* orthorhombic TaTe4W (No. 35): rSCAN (remark: doubtful: it includes the strain energy of another functional's geometry) ΔEf -0.23 eV/atom
* tetragonal Au3PbSr (No. 129): GAM (remark: doubtful: it includes the strain energy of another functional's geometry) ΔEf -0.09 eV/atom
* tetragonal ordered W2.5Mo0.5Ni (No. 115): LDA (remark: doubtful: it includes the strain energy of another functional's geometry) ΔEf 0.12 eV/atom
* hexagonal AlMnNb (No. 194), spins ferromagnetic: rev-vdW-DF2 (remark: doubtful: it includes the strain energy of another functional's geometry) ΔEf -0.16 eV/atom
* HfNbCS (P-3m1): MACE-MPA-0 (machine-learned potential) ΔEf -1.10 eV/atom
* trigonal CrGe4TaTi4 (No. 156): LDA (remark: doubtful: it includes the strain energy of another functional's geometry) ΔEf 0.11 eV/atom
* triclinic Cl7FeTe (No. 1): vdW-DF2 (remark: doubtful: it includes the strain energy of another functional's geometry) ΔEf -0.86 eV/atom
* tetragonal FeIr5V4 (No. 123): LDA (remark: doubtful: it includes the strain energy of another functional's geometry) ΔEf -0.38 eV/atom
* LaIrPtSi2 (P4/nmm): r2SCAN ΔEf -1.19 eV/atom
* tetragonal Ni5Pt3 (No. 119): PBEsol ΔEf -0.07 eV/atom
* monoclinic HfTe4W (No. 8): HSE06 (remark: doubtful: it includes the strain energy of another functional's geometry) ΔEf -0.36 eV/atom
* tetragonal Cd2O4Ti (No. 95): r2SCAN ΔEf -2.17 eV/atom
* Ba2GaAl (R3m): PBEsol ΔEf -0.31 eV/atom
* Ir2PtAl3 (Cmmm): r2SCAN ΔEf -1.01 eV/atom
* tetragonal ordered BaYO2I0.5Br0.5 (No. 99): LAK (remark: doubtful: it includes the strain energy of another functional's geometry) ΔEf -3.09 eV/atom
* tetragonal CdGaMn2 (No. 123): LDA ΔEf 0.26 eV/atom
* Lu2O2Se (P-3m1): PBEsol ΔEf -3.10 eV/atom
* L12 CoNi3: HSE06 ΔEf -0.15 eV/atom
* trigonal Ag2CuIn2Pt (No. 156): SevenNet-0 (machine-learned potential) ΔEf -0.09 eV/atom
* cubic NiO6Sr2Ta (No. 225): r2SCAN ΔEf -2.78 eV/atom
* monoclinic Ge2Nb2O7 (No. 12): PBEsol ΔEf -2.06 eV/atom
* rhombohedral AlFeO3 (No. 161): GAM (remark: not the ground state) ΔEf -1.66 eV/atom
* Sn2Ge2SeTe3 (I4/mmm): TM (remark: doubtful: it includes the strain energy of another functional's geometry) ΔEf -0.17 eV/atom
* Ir4Zn3Si (I4/mmm): r2SCAN ΔEf -0.40 eV/atom
* rhombohedral Al4Co2Mn (No. 166): LDA (remark: doubtful: it includes the strain energy of another functional's geometry) ΔEf -0.44 eV/atom
* tetragonal Ca2O6ScTa (No. 123): r2SCAN ΔEf -3.36 eV/atom
* trigonal O6SSrZr (No. 149): LDA (remark: doubtful: it includes the strain energy of another functional's geometry) ΔEf -2.59 eV/atom
* Hf2TaSi2 (P4/mbm): PET-OMat-S (machine-learned potential) ΔEf -0.80 eV/atom
* monoclinic ordered Ba0.5Sr0.5Pb2 (No. 10): LDA (remark: doubtful: it includes the strain energy of another functional's geometry) ΔEf -0.51 eV/atom
* MgHF (Ima2): PET-MAD-S 1.6 (machine-learned potential) ΔEf -2.02 eV/atom
* orthorhombic ordered Ti2PdSi1.5Ge0.5 (No. 38): LAK (remark: doubtful: it includes the strain energy of another functional's geometry) ΔEf -0.65 eV/atom
* AgLaO2 (R-3m): RPA@r2SCAN ΔEf -2.29 eV/atom